First-principles data

Compound, Case, Theory, Remark, Result
bare monoclinic ZrO2(-111), "surface Zr atom (bonded to 6 O, and to N of the adsorbate; 0.9 Å below the adsorbate-free surface's top heavy atom; one of 2 alike) beside intact adsorbed Ti(NMe2)4, coverage 0.75 per nm²", r²SCAN ΔSCF on r²SCAN+rVV10 geometries, "its lab check passed, but had no case like this; less sure for a transition metal in a compound", Zr 3d5/2 chemical shift referenced to the substrate's own Zr 3d5/2 line -0.31 eV; initial-state contribution to the Zr 3d5/2 core-level shift relative to the substrate peak -0.27 eV; Zr 3d5/2 core-level shift from the substrate line (final-state part only) -0.04 eV
hydroxyl-covered hexagonal La2O3(0001) bearing 10.0 OH groups per square nanometer, "Zr atom (in C6H16N2Zr; bonded to 2 N, and to 3 O of the surface) of the adsorbed product of the step O-H* + O-Zr(NEtMe)3* → (O)2Zr(NEtMe)2* + HNEtMe (earlier: Zr(NEtMe)4 binds at O-H and loses NEtMe as HNEtMe), coverage 0.83 per nm²", HSE06 ΔSCF on r²SCAN+rVV10 geometries, "not checked against measurements; one of several forms of this termination; the surface is metastable, as it has a lower form; the product may have lower forms; a little less sure, as it converged slowly; less sure for a transition metal in a compound", core-level Zr 3d5/2 binding-energy shift (relative to Zr bonded to 4 N in gaseous Zr(NEtMe)4) -1.47 eV
pristine am-Al2O3 surface, "Zr atom (bonded to 4 Cl, and to 2 O of the surface) of intact adsorbed ZrCl4, coverage 0.90 per nm²", PBEsol ΔSCF on r²SCAN+rVV10 geometries, "not checked against measurements; one small patch, and a learned potential made the glass; at best metastable, as a reacted form is lower; less sure for a transition metal in a compound", ΔBE(Zr 3d5/2) vs. gas-phase ZrCl4 (reference Zr bonded to 4 Cl) -0.99 eV
bare Ge(100) p(2×2) surface with tilted dimers, "Zr atom (bonded to 3 N and 5 C) of intact adsorbed ZrCp(NMe2)3, coverage 0.78 per nm²", PBEsol ΔSCF on r²SCAN+rVV10 geometries, "not checked against measurements; less sure, as electrons probably drifted into a level that the hole pulls down; less sure for a transition metal in a compound", shift in Zr 3d5/2 binding energy from Zr bonded to 3 N and 5 C in gas-phase ZrCp(NMe2)3 1.16 eV